Computed values

1. Rb3TlCu4Ge4Se12 (P4cc, No. 103), temperature: 300: Boltzmann equation in PET-MAD, on a structure that the potential relaxed and DFT didn't proportion of lattice thermal conductivity due to interband phonon tunnelling at 300 K (Boltzmann transport, machine-learned interatomic potential) 44.21 %, relative weight of the four-phonon channel in the scattering of phonons that carry heat, from MLIP-based Boltzmann transport at 300 K 17.3 %, phonon mean-free-path at a normalised accumulated thermal conductivity of 0.5 at 300 K (Peierls–Boltzmann equation, ML interatomic potential) 5.2 nm, MLIP lattice thermal conductivity in the a direction at 300 K from the phonon BTE 0.31 W m-1 K-1, lattice thermal conductivity along the b axis at 300 K from the Boltzmann transport equation with a machine-learning potential 0.31 W m-1 K-1, c-axis lattice thermal conductivity at 300 K from the Boltzmann transport equation with a machine-learned potential 0.72 W m-1 K-1
2. Ti2GaB (P6_3/mmc, No. 194): DFT (PBEsol) bulk elastic modulus 122 GPa
3. Hf4Pd5Sn4 (P-43m, No. 215): DFT (r2SCAN) density 10.93 g/cc, ΔE vs. competing phases 65 meV per atom, cohesive energy per atom 5.24 eV atom⁻¹, DOS at EF 0.23 per eV per atom
4. Ba3Ir(041) (Cmcm, No. 63): r2SCAN+rVV10 (remark: perhaps lowered by a distortion) surface formation energy 0.31 J m⁻²
5. NiCoMn2O6 (R3, No. 146), double counting: following, bands: r2scan, kelvin: 600, wavelength: 633: r2SCAN+DMFT at 600 K with no U on the anions, paramagnetic, at long wavelengths long-wavelength refractive index from DMFT 2.46
6. Sc2MgTiB4N2 (R-3m, No. 166): DFT (PBEsol) electrical resistivity of a square nanowire 8 nm wide at 300 K 25.7 μΩ cm
7. Cu2MgIn2S5 (Cm, No. 8): perturbation theory (r2SCAN) high-frequency dielectric constant used as input to AMSET 7.3
8. CaIr2P2(105) (I4/mmm, No. 139): DFT (r2SCAN) surface formation energy 0.67 J m⁻²